Calculated properties

Task: estimate the r²SCAN result for an added Rh atom in a-SiCN:H (H content 21 at.%) (in the -1 charge state, mean over the most stable site of each cell) (remark: the glass is a bond-switching model; the guest binds to a flaw of the glass in some cells).
Answer: electrons lost by Rh according to Bader charge analysis -0.69 e and total magnetic moment 0.0 μB

Q: What does GGA-PBEsol give for polar orthorhombic (Pca21) Hf0.5Zr0.5O2 with Ga on 12.5% of the cation sites and compensating vacancies on 3.12% of the O sites ((001) film at 0% biaxial strain, one quasi-random Hf14Zr14Ga4O62 cell, uniform polarization reversal with oxygen crossing the cation planes, through Pbcm) (remark: the same calculation in r2SCAN+rVV10 missed its lab check; includes an atom's hop to another site; real films switch at far lower fields)?
A: The intrinsic coercive field from the maximum slope of the switching path, forward is 16.8 MV/cm and the intrinsic E_c from the steepest slope of the path (backward) is 13.2 MV/cm.

Q: What does optB86b-vdW on r²SCAN geometries give for Nb solute in zirconium boride in P6/mmm, no. 191 (chemical-potential range limited by precipitation of the pure elements or by vacancies forming spontaneously, without other compounds as competing phases) (remark: not checked against measurements; may not be converged with the cell's size; this route is in doubt)?
A: The equilibrium interstitial diffusion activation energy Q in the Zr-rich limit, measured from its lowest-energy site is 13.54 eV and the equilibrium interstitial diffusion activation energy Q in the B-rich limit, measured from its lowest-energy site is 16.70 eV.

Q: What does binary-encounter-Bethe (BEB) theory on G0W0 levels//ωB97X-D3(BJ) give for gaseous GeF2 (name: difluorogermylene) (remark: not checked against measurements)?
A: The Maxwell-averaged electron ionisation rate coefficient ⟨σv⟩ at T_e = 2 eV is 4.2e-17 m³/s, the Maxwell-averaged electron ionisation rate coefficient ⟨σv⟩ at T_e = 3 eV is 4.9e-16 m³/s, the Maxwell-averaged electron ionisation rate coefficient ⟨σv⟩ at T_e = 5 eV is 4.3e-15 m³/s and the Maxwell-averaged electron ionisation rate coefficient ⟨σv⟩ at T_e = 10 eV is 2.8e-14 m³/s.

Q: What does r²SCAN give for a Zn atom (bonded to 4 O at 1.89 to 2.06 Å) in amorphous mixed oxide of indium, gallium and zinc in the atomic proportions 1:3:6 (pristine, quenched model 7) (remark: such values missed their lab check; a learned potential made the glass)?
A: The ⁶⁷Zn NMR quadrupolar coupling parameter C_Q is 27.6 MHz and the η_Q is 0.21.

Task: estimate the G0W0@ωB97X-D3(BJ)//ωB97X-D3(BJ) result for gaseous nacnac (name: the neutral radical of the N,N'-dimethyl-2,4-pentanediiminato ligand) (remark: not checked against measurements).
Answer: ionisation energy of occupied level 13, counted from the highest, degenerate levels grouped 14.1 eV, ionisation energy of occupied level 14, counted from the highest, degenerate levels grouped 14.5 eV, ionisation energy of occupied level 15, counted from the highest, degenerate levels grouped 15.0 eV, ionisation energy of occupied level 16, counted from the highest, degenerate levels grouped 15.0 eV, ionisation energy of occupied level 17, counted from the highest, degenerate levels grouped 15.5 eV and ionisation energy of occupied level 18, counted from the highest, degenerate levels grouped 15.9 eV

Task: estimate the r²SCAN result for the Ga_Si defect in titanium monosilicide in Pnma, no. 62 (remark: not checked against measurements).
Answer: solution energy of Ga relative to bulk Ga and bulk Si 0.53 eV

Q: What does TASK give for a substitutional Sb at the Si dangling-bond site (three N neighbours) near the interface between Si3N4 and the polar faces of GaN (5.1 Å into amorphous Si3N4 from interface 2 (N face, (000-1), of GaN)) (remark: one site in one model; one charge is only metastable; the glass itself may hold the carrier; involves a charge at which the stack's own anions bond to each other; the carrier is trapped on other atoms nearby; the same calculation in HSE06 missed its lab check)?
A: The +2/+1 CTL relative to the GaN VBM is 0.27 eV and the +2/0 CTL relative to the GaN VBM is 0.28 eV.

Task: estimate the PBEsol ΔSCF on r²SCAN+rVV10 geometries result for a surface Cu atom (bonded to 8 Cu, and to 2 C of the adsorbate; 0.2 Å above the adsorbate-free surface's top heavy atom) beside intact adsorbed C2H4 on adsorbate-free Cu(100) (adsorbed at a surface density of 0.99 × 10¹⁴ per cm²).
Answer: Cu 2p3/2 binding energy (referenced to the Fermi level, calibrated to one measured line) 932.88 eV and Cu 2p3/2 BE shift from the substrate signal 0.07 eV

Task: estimate the rev-vdW-DF2//r²SCAN+rVV10 result for the reaction Y-O-H* + ZrCl4 → Y-O-ZrCl3* + HCl (next cycle's ligand exchange; following O-H* + YCp3 → O-Y(C5H5)2* + CpH and then O-Y(C5H5)2* + H2O → O-Y(C5H5)(OH)* + CpH and then O-Y(C5H5)(OH)* + H2O → O-Y(OH)2* + CpH; the grafted Y is bonded to three O and one OH of the surface) on α-cristobalite SiO2(101) with 4.9 single silanols per nm² (1.63 nm² cell) (remark: not checked against measurements; a surface group had already gained or lost an atom, unlike in the equation; includes a rearrangement of the surface; the starting fragment isn't quite the equation's).
Answer: reactant E_ad (negative for exothermic adsorption) -2.26 eV

Q: What does RPBE at r²SCAN's lattice give for the (V_N–B_Al) defect complex in 2H-aluminium nitride (charge +3, Cs symmetry, local vibrational mode: the 2nd highest of 2) (remark: may lie within the host's longitudinal optical band)?
A: The harmonic frequency is 965 cm-1.

Q: What does ωB97M-V/SMD//B3LYP-D4 give for the third intermediate in the aqueous cleavage of the Si-N bond of Si(NH2)2(OH)-N(SiH3)2 (a cluster model of silicon nitride) by H3PO4 with H3O⁺ (3 further explicit waters, etchant at 1 mol/L, its parts already together, associative path; at this point: adduct)?
A: The Wiberg bond order between the central Si and the leaving N is 0.62, the partial charge on the central Si from IAO population analysis is 1.74 e and the IAO partial charge of the leaving nitrogen atom is -1.32 e.

Q: What does r²SCAN give for Ti on C's site at the 30° Shockley partial in C in Fd-3m (Burgers vector 1/6⟨112⟩, line along ⟨110⟩, glide plane (111), core structure: glide set, with its core atoms paired along the line, one defect per 10.1 Å of line)?
A: The shortest interatomic distance from Ti in the bulk crystal (charge state 0) is 1.80 Å, the q_Löwdin(Ti), bulk, defect charge 0 is 0.89 e and the ΔV_rel (bulk, q = 0) is 11.4 Å3.

Task: estimate the GGA-PBEsol result for elemental iron in Im-3m, no. 229 ((112)[11-1] shear loading, all other σ_ij = 0) (remark: past the first instability in PBEsol).
Answer: minimum Fe–Fe distance at maximum stress among atoms that are neighbors in the unstrained crystal 2.36 Å and maximum Fe-Fe distance at maximum stress among pairs that are neighbors at zero strain 3.08 Å

Task: estimate the DD-r²SCAN result for the (F_O–Be_Ga) defect complex in beta-gallium sesquioxide in C2/m, no. 12 (most stable geometry for each charge state) (remark: not checked against measurements).
Answer: P_min (q = 0), lowest principal value of the elastic dipole tensor P_ij (P > 0 for expansion) -10.7 eV, intermediate principal elastic dipole component, charge 0 (sign convention: positive = expansive) -8.3 eV and largest eigenvalue of the defect force-dipole tensor at charge 0 (positive when the defect expands the lattice) -1.5 eV

Q: What does r²SCAN+rVV10 on r²SCAN geometries give for an extra W atom in amorphous HfO2 (charge +6, Fermi level at mid-gap, mean over cells' lowest sites) (remark: not checked against measurements; a learned potential made the glass)?
A: The E_sol vs. bulk W is 1.51 eV and the E_sol vs. isolated W atom is -6.84 eV.

Q: What does HSE06 on r²SCAN+rVV10 geometries give for Be and Hf co-doped wurtzite GaN (12.5% and 12.5% of cation sites, respectively) (no applied stress, one quasirandom Ga36Be6Hf6N48 supercell, lowest-energy route found for polarity inversion of 48 f.u., path unconstrained)?
A: The theoretical E_g (at the transition state) is 3.06 eV.

Q: What does r²SCAN+rVV10 give for HfO2:Pr (Pca2₁, 12.5% cation-site substitution, 3.12% of O sites vacant for charge balance) (no applied stress, one quasirandom Hf28Pr4O62 supercell, lowest-energy route found for polarity inversion of 32 f.u., path unconstrained) (remark: the polar phase is strongly distorted; 4f levels left out)?
A: The transition-state cell volume normalised by the number of cation sites is 34.39 Å3 and the theoretical E_g (at the transition state) is 4.20 eV.

Q: What does r²SCAN with a full core hole give for an O atom (neighbours Ga at 1.77 Å (which has 3 O), Zn at 1.96 Å (4 O), Zn at 2.02 Å (4 O); 1.86 Å from the defect) at an O vacancy (charge +2; the missing O was bonded to 1 Ga and 2 Zn; nearest metals Zn at 2.0 Å, Ga at 2.0 Å, Zn at 2.5 Å, Zn at 3.2 Å and Ga at 3.2 Å) in amorphous gallium zinc oxide with an atomic Ga:Zn ratio of 1:5 (smeared by 1 eV, energy axis anchored to the peak position measured for ZnO) (remark: not checked against measurements; a learned potential made the glass)?
A: The X-ray absorption cross-section σ at O K-edge peak 1 of 5 is 0.80 Mb, the peak absorption cross section at the oxygen K edge (2nd peak out of 5) is 0.76 Mb, the oxygen K-edge X-ray absorption cross section at peak 3 of 5 is 0.92 Mb, the O K-edge XAS peak cross-section (peak 4 of 5) is 0.45 Mb and the O K-edge XAS peak cross-section (peak 5 of 5) is 0.56 Mb.

Task: estimate the one-shot HSE06 on r²SCAN+rVV10 orbitals and geometries result for an unsupported 6-cation-layer (111) slab cleaved from ferroelectric o-ZrO2 (Pca21) (polar axis c, with 1 × (OH⁻ added on the positive face and H⁺ added on the negative face), doped with 1 Si for Zr per 46 Å² cell, dopants in the outermost cation layer at the polarization's negative face) (remark: not checked against measurements; includes a lasting rearrangement of the host).
Answer: Si substitution energy referenced to α-cristobalite (taken up) and monoclinic ZrO2 (given off) 0.815 eV per Si

Q: What does PBEsol on HSE06 geometries give for an O vacancy (charge +2; 4.3 Å into the amorphous Al2O3 from the interface; nearest its centre are Al at 2.0 Å, O at 2.0 Å and Al at 2.1 Å) in a stack of amorphous Al2O3 on amorphous InGaZnO4 (remark: atoms' shifts narrowly missed their lab check; one small model of the interface; includes a wider rearrangement of the stack)?
A: The defect-induced O 1s BE shift without final-state effects (one atom 3.2 Å from the defect center, higher signed value of the 2 site types there) is 0.69 eV, the initial-state Al 2p core-level shift (CLS) in binding energy due to the defect for a single atom at 3.3 Å from its centre (lower in value of 2 inequivalent sites there) is 0.65 eV, the defect-induced Al 2p BE shift without final-state effects (one atom 3.3 Å from the defect center, higher signed value of the 2 site types there) is 0.81 eV and the O 1s ΔBE due to the defect (initial state, single atom, r = 3.4 Å from the defect centre) is 0.83 eV.

Q: What does HSE give for the (Na_Zn–Ag_Zn) defect complex in wurtzite zinc monoxide in P63mc, no. 186 (charge 0, spin 1, about Cs symmetry, nucleus: O with 3 Zn at 1.99 to 2.02 Å and 1 Ag at 2.10 Å, 2.1 Å from the atom with the most spin, mean of 2 alike)?
A: The ¹⁷O isotropic hyperfine coupling constant is -24.6 MHz, the uniaxial hyperfine constant b of the oxygen-17 nucleus (A∥ = a + 2b) is -27.8 MHz, the nuclear quadrupole coupling constant of ¹⁷O is -6.17 MHz, the quadrupolar asymmetry parameter η_Q is 0.05, the net spin within the atom's Voronoi cell is 0.355 electrons and the PAW-sphere s spin population of the atom is 0.009 electrons.

Q: What does HISS + one-dimensional multiphonon theory with HSE06 coupling give for the Cu_Si defect in 3C-carborundum (spin magnetic moments of 3 and 2 μB in charge states 0 and -1, respectively) (remark: the spin is unsure; other routes probably dominate; such values missed their lab check badly, and real capture can be far faster)?
A: The σ_p(T = 300 K) for direct multiphonon capture of a hole at a defect of charge -1 is 7.5e-22 cm².

Task: estimate the r²SCAN on r²SCAN+rVV10 geometries result for a Cl atom (bonded to 3 Mo of the surface) of reacted WOCl4 (split into Cl3OW (on Mo) and Cl (on Mo)) on bare Mo(110) (coverage 0.89 per nm²) (remark: other products may be lower).
Answer: Bader charge on Cl in the ground state -0.63 e, Cl Bader charge (core-hole state, incl. hole charge) -0.11 e and Bader electrons gained by the adsorbate upon core-hole creation (overestimates the charge transfer) 0.55